Within r2SCAN, Sc$_2$SiTe (10$\bar{1}$0) (R$\bar{3}$m) (4.5 Å film) is found to have a density of states within about 0.2 eV of the Fermi level of 0.688 states/eV per atom.